First-principles data

La2Ru2Ir3B4 (Fmmm) | r²SCAN | magnitude of C_Q(Ru) 79.7 MHz | highest NQR transition frequency for Ru 23.5 MHz | EFG tensor eigenvalue V_zz for B 0.74 ×10²¹ V/m² | η_Q(B) 0.59 | magnitude of C_Q(B) 0.730 MHz | highest NQR transition frequency for B 0.385 MHz